Computed values

According to RPBE on r2SCAN+rVV10 geometries, an orthorhombic (Pca2_1) Hf0.5Zr0.5O2(001) ferroelectric capacitor with Ti-terminated TiC(111) electrodes at zero bias (8 cation monolayers, chemically ordered, rocksalt TiC epitaxially strained to the ferroelectric, atomically sharp interfaces, monodomain, P referenced to the Fm-3m fluorite phase) (remark: the same calculation in HSE06 missed its lab check; the film became distorted at an interface) has a Φ_n (P pointing away from the interface) of 0.73 eV and an electron Schottky barrier height with polarization pointing toward the interface of 0.29 eV.

According to RPBE, B segregant at the O-terminated Cu(111)/SiO2(0001) coincidence interface (SiO2 as α-quartz) (interfacial solute density of one atom per 0.66 nm², 4:1 surface cells in coincidence at 0°, SiO2 side strained by 2.8% and 2.8%) (remark: the same calculation in r2SCAN missed its lab check; an idealized interface, with no sites tried inside the SiO2; the fracture surfaces are metastable; the conductor would break within itself first; the bare oxygen-rich face may have a lower form) has a solute-induced change in the work of separation per solute atom in the Rice-Wang model, solute on the Cu side after fracture (negative = embrittling) of 2.00 eV.

At the r2SCAN on HSE06 geometries level, Sn on Hf's site next to W on Hf's site in monoclinic HfO2 (space group P21/c) (charge -1, spin 1/2, about C1 symmetry, nucleus: O with 3 Hf at 2.12 to 2.19 Å and 1 Sn at 2.33 Å, 5.57 Å from the atom with the most spin) (remark: this charge is never the stable one; may be spin-contaminated) shows an eQV_zz/h at the ¹⁷O nucleus of -0.76 MHz and a Voronoi atomic spin population ρ of -0.080 electrons.

According to HSE, nitrogen vacancy near the Al2SiO5/GaN(0001) interface (d = 4.1 Å from interface 1 into GaN, (0001) Ga-face of GaN abutting Al2SiO5, NN: 4 Ga) (remark: one site in one model; this method missed its lab check) has a Fermi-contact term A_iso for Ga-69, atom of highest spin density, q = 0 of 1047.2 MHz.

At the HISS level, interstitial H near the Si(001)/Si4O5N2 interface (on the a-Si4O5N2 side, 0.0 Å from interface 1, bonds to Si: 1 at charge +1, 1 at charge -1) (remark: one site in one model; includes a wider rearrangement of the stack; its rebonding leaves an atom further out short of a bond; not converged with the cell's size; the same calculation in HSE06 missed its lab check) shows a trap energy E_T − E_V for the 0/-1 transition, referenced to the Si valence band of 0.95 eV.

According to r²SCAN, an O atom (bonded to 1 In and 2 Ga; 2.75 Å from the defect) at an O vacancy holding one H (charge -1; as H on metal; the missing O was bonded to 1 In and 2 Ga; nearest metals Ga at 1.5 Å, In at 1.6 Å, Ga at 2.3 Å, Ga at 3.3 Å and In at 3.4 Å) in amorphous indium gallium oxide with an atomic In:Ga ratio of 1:2 (remark: such values missed their lab check; a learned potential made the glass; metals trap two of the electrons, and in HSE06 such forms are almost never as stable as charge +1) has an electric quadrupole coupling constant C_Q of the O-17 nucleus of 5.07 MHz and a η_Q of 0.71.

According to RPBE + harmonic transition-state theory on rescaled r2SCAN geometries and vibrations, migration of the N interstitial in trimolybdenum silicide (space group No. 223) (remark: not checked against measurements) has a base-10 logarithm of the diffusivity D (m²/s) at 100 °C of -15.4, a base-10 logarithm of the diffusivity D (m²/s) at 400 °C of -11.6, a base-10 logarithm of the diffusivity D (m²/s) at 800 °C of -9.8, a diffusion E_a (local Arrhenius slope, 400 °C) of 0.64 eV and a log10 of the diffusion pre-exponential factor D_0 (m²/s) at 400 °C of -6.8.

According to RPBE//rev-vdW-DF2, dissociation of adsorbed SiH4 into SiH3* and H* on Si-terminated CoSi2(111) bearing 6.3 CH2CHCH2 per nm² (lateral cell area: 1.12 nm²) (remark: not checked against measurements; the surface itself rearranges; the layer rearranges into a higher form than its reference, and a lower one may exist; the search may have missed a lower arrangement of the layer) has a reaction energy with each species adsorbed separately of 0.85 eV.

At the PBEsol (partly with r2SCAN force constants) + T-matrix level, C_Mg in magnesium oxide (charge state -2, 2 unpaired electrons, off-site C resembling a vacancy-interstitial pair) (remark: not checked against measurements; the defect's scattering is probably a little low; a charged defect's resonance can depend on the cell's size; leaves out scattering by the defect's spin or reorientation) shows a lowest frequency of resonant phonon scattering, identified from phase shifts, sharp or broad of 2.7 THz.

At the TASK level, an O vacancy with added H near the interface of monoclinic HfO2(001) on amorphous SiO2 (0.8 Å from interface 2, on the monoclinic HfO2 side) (remark: one site in one model; includes a wider rearrangement of the stack; the same calculation in HSE06 missed its lab check) shows a defect level (0/-1) measured from the valence band edge of monoclinic HfO2 of 4.77 eV.

According to HSE, a regular O atom near the interface of amorphous SiO2 on rutile SnO2(101) (0.8 Å into the amorphous SiO2 from interface 1, total charge +1, reaction: O-H → H on another O, sought towards the channel's middle) (remark: one path at one site in one model; a route with other bond changes is lower; not checked against measurements) has a forward activation energy of 1.68 eV and a reverse energy barrier of 0.95 eV.

At the r²SCAN level, an O atom (bonded to 1 In, 1 Ga and 1 Zn; 3.64 Å from the defect) at an O vacancy holding one H (charge -1; as H on metal; the missing O was bonded to 2 Ga and 1 Zn; nearest metals Ga at 1.4 Å, Zn at 1.9 Å, Ga at 2.3 Å, Ga at 3.0 Å and Zn at 3.4 Å) in InGaZnO4 in the amorphous phase (remark: such values missed their lab check; a learned potential made the glass; it may ionize in a larger cell; metals trap two of the electrons, and in HSE06 such forms are almost never as stable as charge +1) shows an electric quadrupole coupling constant C_Q of the O-17 nucleus of 3.54 MHz and a η_Q of 0.45.